r²SCAN+D4 run on Hf₂N₂ICl(001) surface (P2₁/m) finished: surface formation energy = 0.1 J/m2